Calculated properties

compound & space group & theory & remark & result \\
\hline
Zn$_3$Ta in contact with a-Al$_2$O$_3$ & - & r²SCAN with HSE06 band edges & a learned potential made the glass; doubtful & hole injection barrier 4.50 eV \\
film of WS$_2$(0001) [P6$_3$/mmc] on NaBr(100) [Fm$\bar{3}$m] & - & r²SCAN+rVV10 & - & interface separation energy 0.227 J m⁻²; shortest interatomic distance across the interface 3.41 Å; interface dipole (ID) -0.0608 eV \\
film of BaO(100) [Fm$\bar{3}$m] on K$_2$PdCl$_4$(111) [P4/mmm] & - & r²SCAN+rVV10 & - & interface separation energy 0.244 J m⁻²; shortest interatomic distance across the interface 3.10 Å; interface dipole (ID) -1.28 eV \\
film of Mg$_2$PN$_3$(100) [Cmc2$_1$] on BaSiO$_3$(001) [P2$_1$2$_1$2$_1$] & - & r²SCAN+rVV10 & - & interface separation energy 1.17 J m⁻²; shortest interatomic distance across the interface 1.98 Å; interface dipole (ID) 0.267 eV \\
junction between Si and Si$_{1-x}$Ge$_x$ (x = 0.96875) on a (001) Si substrate & - & HSE06+SOC & - & CBO (Si$_{0.03125}$Ge$_{0.96875}$ − Si) 0.375 eV; VBO (Si − Si$_{0.03125}$Ge$_{0.96875}$) -1.02 eV; theoretical bandgap of Si 1.12 eV; theoretical bandgap of Si$_{0.03125}$Ge$_{0.96875}$ 0.483 eV \\
film of GdAlO$_3$(001) [Pnma] on CuGaS$_2$(110) [I$\bar{4}$2d], lattice match 2 & - & r²SCAN+rVV10 & - & interface separation energy 1.42 J m⁻²; shortest interatomic distance across the interface 1.90 Å; interface dipole (ID) -0.870 eV \\
film of CuAu$_3$(111) [Pm$\bar{3}$m] on MoO$_2$(010) [P2$_1$/c] & - & r²SCAN+rVV10 & - & interface separation energy 0.967 J m⁻²; shortest interatomic distance across the interface 1.94 Å; contact potential difference -0.891 eV \\
Co(0001)/InSe monolayer contact & - & r²SCAN+rVV10 & - & W$_{ad}$ (unrelaxed) 0.923 J m⁻²; interface distance d 2.33 Å; contact work function 5.18 eV; VL shift on addition of the two-dimensional layer -0.755 eV \\
Ti(0001)/GeSe monolayer contact & - & r²SCAN+rVV10 with HSE06 band edges & the sheet didn't stay whole; this method failed a lab check: a barrier's change between two contacts, against spectra & electron injection barrier 1.13 eV; hole injection barrier 0.743 eV \\
film of SrTe(100) [Fm$\bar{3}$m] on CdZnTe$_2$(100) [P$\bar{4}$m2] [zincblende (110)], lattice match 2 & - & r²SCAN+rVV10 & - & interface separation energy 0.309 J m⁻²; shortest interatomic distance across the interface 2.96 Å; interface dipole (ID) -1.09 eV \\
film of HfO$_2$(111) [Fm$\bar{3}$m] on Ba$_2$ZrO$_4$(001) [I4/mmm] & - & r²SCAN+rVV10 & - & interface separation energy 0.995 J m⁻²; shortest interatomic distance across the interface 1.98 Å; interface dipole (ID) 2.65 eV \\
P63/mmc AlTi4N3(0001) on Fm-3m CeO2(111) & - & r²SCAN+rVV10 & - & shortest interatomic distance across the interface 2.02 Å; interface dipole (ID) 0.495 eV \\
I-43d Cu15Si4(100) on F-43m ZnTe(100) & - & r²SCAN+rVV10 & - & shortest interatomic distance across the interface 2.39 Å; interface dipole (ID) 0.369 eV \\
film of CaMg$_2$As$_2$(10$\bar{1}$1) [P$\bar{3}$m1] on GaN(110) [F$\bar{4}$3m] & - & r²SCAN+rVV10 & - & interface separation energy 1.09 J m⁻²; shortest interatomic distance across the interface 2.03 Å; interface dipole (ID) -0.975 eV \\
AlBe in contact with a-Al$_2$O$_3$ & - & r²SCAN & a learned potential made the glass & workfunction of the detached gate metal 4.13 eV; W$_{sep}$ (unrelaxed) 1.99 J m⁻² \\
R-3m BaSiF6(10-10) on I4/mmm Sr4P2O(001) & - & r²SCAN+rVV10 with HSE06 band edges & - & VBO (BaSiF$_6$ − Sr$_4$P$_2$O) -6.23 eV; CBO (BaSiF$_6$ − Sr$_4$P$_2$O) 2.18 eV \\
HfS$_3$(001) [P2$_1$/m] with a HfZrO$_4$(001) [P$\bar{1}$] [baddeleyite (001)] overlayer & - & r²SCAN+rVV10 with HSE06 band edges & - & VBO (HfZrO$_4$ − HfS$_3$) -1.16 eV; CBO (HfZrO$_4$ − HfS$_3$) 2.27 eV \\
GaSe/ZrNBr vdW heterojunction & - & HSE06 with r²SCAN's spin-orbit shift & - & theoretical bandgap of ZrNBr 2.58 eV; theoretical bandgap of GaSe 2.98 eV \\
PbO/MoSeTe vdW heterojunction & - & r²SCAN+rVV10 with HSE06 band edges & this method failed a lab check: barrier for holes & VBO (MoSeTe − PbO) 0.421 eV \\
film of InS(010) [Pnnm] on BaBr$_2$(101) [Pnma] & - & r²SCAN+rVV10 & - & interface separation energy 0.494 J m⁻²; shortest interatomic distance across the interface 2.62 Å; interface dipole (ID) 0.231 eV \\
BeSe(111)A [F$\bar{4}$3m] with a MoTe$_2$(0001) [P6$_3$/mmc] overlayer & - & r²SCAN+rVV10 with HSE06 band edges & - & VBO (MoTe$_2$ − BeSe) -0.259 eV; CBO (MoTe$_2$ − BeSe) -2.39 eV \\
WSi$_2$ on top of CdTe(001) & - & r²SCAN with HSE06 band edges & this method failed a lab check: a barrier's change between two contacts on one III–V crystal; this method failed a lab check: a barrier's change between two nitrides or other such compounds on Si or Ge & electron injection barrier 0.287 eV; hole injection barrier 0.956 eV \\
junction between In$_{0.125}$Al$_{0.3125}$Ga$_{0.5625}$As$_{0.375}$P$_{0.625}$ and AlAs on a (001) GaAs substrate & - & HSE06+SOC & - & CBO (AlAs − In$_{0.125}$Al$_{0.3125}$Ga$_{0.5625}$As$_{0.375}$P$_{0.625}$) -0.117 eV; VBO (In$_{0.125}$Al$_{0.3125}$Ga$_{0.5625}$As$_{0.375}$P$_{0.625}$ − AlAs) 0.193 eV; theoretical bandgap of In$_{0.125}$Al$_{0.3125}$Ga$_{0.5625}$As$_{0.375}$P$_{0.625}$ 1.90 eV; theoretical bandgap of AlAs 1.97 eV \\
I4/mmm Ba2ZrO4(001) on F-43m InP(100) & - & r²SCAN+rVV10 with HSE06 band edges & - & VBO (Ba$_2$ZrO$_4$ − InP) -1.81 eV; CBO (Ba$_2$ZrO$_4$ − InP) 1.42 eV \\
AlScSi & Cmcm, orthorhombic & r²SCAN & - & V/N 17.2 A^3/atom \\
I4/mcm Hf2Ge(101) on Cmc21 MoP2(010) & - & r²SCAN+rVV10 & - & interface separation energy 2.53 J m⁻²; shortest interatomic distance across the interface 2.39 Å; contact potential difference -1.36 eV \\
I41/amd Sn(110) on Fm-3m TiC(100), fit 2 & - & r²SCAN+rVV10 & - & interface separation energy 1.33 J m⁻²; shortest interatomic distance across the interface 2.23 Å; contact potential difference -0.0627 eV \\
film of ScAlN$_2$(010) [Pmc2$_1$] [wurtzite (10-10)] on SrZrO$_3$(001) [Pnma] & - & r²SCAN+rVV10 & - & interface separation energy 2.09 J m⁻²; shortest interatomic distance across the interface 2.03 Å; interface dipole (ID) -0.500 eV \\
junction between In$_x$Al$_{1-x}$As (x = 0.625) and In$_{0.0625}$Ga$_{0.9375}$As$_{0.75}$Sb$_{0.25}$ on a (001) In$_{0.40625}$Ga$_{0.59375}$As substrate & - & HSE06+SOC & - & CBO (In$_{0.0625}$Ga$_{0.9375}$As$_{0.75}$Sb$_{0.25}$ − In$_{0.625}$Al$_{0.375}$As) -0.0805 eV; VBO (In$_{0.625}$Al$_{0.375}$As − In$_{0.0625}$Ga$_{0.9375}$As$_{0.75}$Sb$_{0.25}$) -0.383 eV; theoretical bandgap of In$_{0.625}$Al$_{0.375}$As 1.17 eV; theoretical bandgap of In$_{0.0625}$Ga$_{0.9375}$As$_{0.75}$Sb$_{0.25}$ 0.703 eV \\
SrIn$_2$P$_2$(0001) [P6$_3$/mmc] with an YPO$_4$(100) [I4$_1$/amd] overlayer & - & r²SCAN+rVV10 with HSE06 band edges & - & VBO (YPO$_4$ − SrIn$_2$P$_2$) -4.50 eV; CBO (YPO$_4$ − SrIn$_2$P$_2$) 2.37 eV \\
CdSe(110) [F$\bar{4}$3m] with a CdS(110) [F$\bar{4}$3m] overlayer, lattice match 2 & - & r²SCAN+rVV10 with HSE06 band edges & - & VBO (CdS − CdSe) -0.543 eV; CBO (CdS − CdSe) 0.177 eV \\
film of TiSi(001) [Pnma] on InAs(110) [F$\bar{4}$3m] & - & r²SCAN+rVV10 & this method failed a lab check: work of separation & interface separation energy 1.31 J m⁻² \\